- AlIn$_2$BSb$_4$ (Amm2): DFT (LDA) V/N 27.9 Å^3/atom
- InMg$_2$PN$_4$ (Pmn2$_1$): DFT-r2SCAN conduction-band effective mass 0.29 m₀
- Li2ZnBr4 (I-4): DFT-r2SCAN conduction-band effective mass 0.41 m₀
- SrWS4 (I41/a): DFT-r2SCAN conduction-band effective mass 0.91 m₀
- Cu$_2$CaO$_3$ (Cmmm): HSE12 theoretical band gap E$_g$ 0.00 eV
- Ga$_3$InN$_3$As (Cm), (010)-plane biaxial strain: +1%: DFT-r2SCAN theoretical band gap E$_g$ 0.00 eV
- MoTaSi$_2$C$_4$ (P3m1), pressure: 4 GPa: DFT-HSE06 lowest ω$_{opt}$(Γ) (< 0 if imaginary) 67.68 cm⁻¹
- Zn$_2$Pd$_2$Sc (P$\bar{3}$m1): PET-OMAD-S (machine-learned potential) (remark: doubtful: the cell is unstable against strain in DFT) polycrystalline shear modulus in the Voigt-Reuss-Hill approximation 15.17 GPa, Hill-averaged Young's modulus 43.47 GPa, elastic constant C$_{11}$ 156.6 GPa, elastic constant C$_{12}$ 84.35 GPa, elastic constant C$_{13}$ 69.24 GPa, elastic constant C$_{33}$ 217.1 GPa
- Hf2Cr3Mn (R-3m): DFT-r2SCAN (remark: without LO-TO splitting) highest phonon wavenumber at q = 0 (without LO–TO splitting) 353 cm⁻¹
- Al$_6$CuAg (P4/mmm): DFT (LDA) density of states within about 0.2 eV of the Fermi energy 0.353 states/eV per atom
- Sr$_2$Ge$_3$Al$_5$ (P$\bar{4}$m2): DFT-r2SCAN V/N 22.3 Å^3/atom
- Al$_2$ZnPdSr (I4mm): r2SCAN-L ΔH$_f$ -0.52 eV atom⁻¹
- Cu$_2$MgBaSi$_2$ (P$\bar{3}$m1): DFT-PBEsol ab-plane ρ × λ 12.00 10⁻¹⁶ Ω m², Poisson's ratio (Hill) 0.236, polycrystalline longitudinal sound velocity 5.224 km s⁻¹, transverse wave speed c$_T$ in a polycrystalline solid 3.071 km s⁻¹, Debye temperature from elastic constants 379.7 K
- Al$_3$GaSb$_3$As (Pmm2), (100)-plane biaxial strain: -1.5%: DFT-HSE06 theoretical band gap E$_g$ 1.15 eV
- Al$_2$Ga$_4$Sb$_5$As (C222): DFT-HSE06 density of states within about 0.4 eV of the Fermi energy 0.311 states/eV per atom
- CuAgZnPd (P4mm): r2SCAN+D3(BJ)-ATM+SOC density of states within about 0.2 eV of the Fermi energy 0.310 states/eV per atom, mean magnitude of the group velocity on the Fermi surface 8.219 10⁵ m/s
- VYOSe$_2$ (C2/m): HISS (remark: doubtful) theoretical band gap E$_g$ 0.95 eV
- Mo$_5$Sc (Cmmm): HSE03+SOC V/N 16.0 Å^3/atom
- La2AgIn3 (P3m1), at 3 GPa: DFT-PBEsol lowest ω$_{opt}$(Γ) (< 0 if imaginary) 81.80 cm⁻¹
- paramontroseite VO2 (Pnma), -2.4% biaxial strain in the (010) plane: SevenNet-0 (machine-learned potential) (remark: doubtful: it relaxed to a cell whose proportions differ from the given one's by over 8%) lowest ω$_{opt}$(Γ) (< 0 if imaginary) 47.41 cm⁻¹
- HfCu$_2$S$_3$ (P2$_1$/m): DFT-PBEsol (remark: doubtful) conduction-band effective mass 0.88 m₀
- Pd2AuAl3 (P4/mmm): r2SCAN+rVV10 ΔH$_f$ -0.70 eV atom⁻¹
- Cu$_2$Ni$_3$La (P6/mmm), (0001) in-plane biaxial strain of +2.4%, no out-of-plane cell relaxation: DFT-r2SCAN (remark: without LO-TO splitting) highest phonon wavenumber at q = 0 (without LO–TO splitting) 273 cm⁻¹
- Ge3Si (R3m): DFT-PBEsol polycrystalline shear modulus in the Voigt-Reuss-Hill approximation 53.09 GPa, Hill-averaged Young's modulus 128.7 GPa, elastic constant C$_{11}$ 153.0 GPa, elastic constant C$_{12}$ 39.75 GPa, elastic constant C$_{13}$ 30.78 GPa
- famatinite-type GaIn$_3$As$_4$ (I$\bar{4}$2m): DFT-r2SCAN V/N 27.0 Å^3/atom
- Mg2CdO3 (P4/nmm): RPA@r2SCAN ΔH$_f$ -2.38 eV atom⁻¹
- V$_5$Sc (Cmmm): PET-OMAD-S (machine-learned potential) V/N 14.2 Å^3/atom
- Cu$_2$YMg (Fm$\bar{3}$m): DFT-HSE06 density of states within about 0.2 eV of the Fermi energy 0.741 states/eV per atom, mean magnitude of the group velocity on the Fermi surface 5.322 10⁵ m/s
- InScSr (P4/nmm): DFT-r2SCAN density of states within about 0.4 eV of the Fermi energy 0.625 states/eV per atom
- WTi$_2$ (Cmcm): OFR2 V/N 16.3 Å^3/atom
- LiNaTeO$_4$ (I$\bar{4}$): B3LYP theoretical minimum vertical band gap 5.096 eV
- In$_2$MgSe$_4$ (I$\bar{4}$2m), (110)-plane biaxial strain: +1.6%: DFT-r2SCAN lowest ω$_{opt}$(Γ) (< 0 if imaginary) 64.81 cm⁻¹